With LDA, we obtain for Rb2Ag2SeTe (space group P-6m2) (-1% biaxial strain in the (10-10) plane) a calculated band gap of 0.00 eV.
Calculations on GeTl2Se2O8 (space group R-3m) with HSE06+BSE yield an Eb (lowest direct exciton) of 0.677 eV, a lowest dipole-allowed exciton energy of 4.105 eV and a 589 nm refractive index with excitonic contributions included of 2.245.
Calculations on Ba2 Cu1 Ir1 (space group R3m, rhombohedral) with optB88-vdW yield a volume per atom of 35.0 Å³ per atom.
Calculations on Ir1 Pt4 Ru1 Sc6 (space group C2/m, monoclinic) with HISS yield a volume per atom of 17.1 Å³ per atom.